Calculations on neutral interstitial P in orthorhombic In₇AlP₈ (Fmm2) (relative to the pure elements, supercell of 32 atoms) with r²SCAN+rVV10 (remark: doubtful) yield an E_form of 3.6 eV.
Calculations on the tetragonal Pt₄GaSn(101) surface (P4/mmm) (slab thickness = 3.4 Å) with HSE06 hybrid DFT yield a calculated energy band gap of 0.0 eV.